Simulation summary

BeTeCl2 in I-4m2, wavelength: 2480, thickness: 10 by r²SCAN+rVV10, from the optical spectrum => free-carrier plasma frequency ωp 5.23 eV
Sr4NiHg in F-43m, wavelength: 633, thickness: 10 by r²SCAN, from the optical spectrum => free-carrier plasma frequency ωp 1.74 eV
ZrTe3 in P21/m, wavelength: 633, thickness: 10 by r²SCAN, from the optical spectrum => free-carrier plasma frequency ωp 4.02 eV
PtTe in R-3m by r²SCAN+rVV10, from the optical spectrum => free-carrier plasma frequency ωp 6.24 eV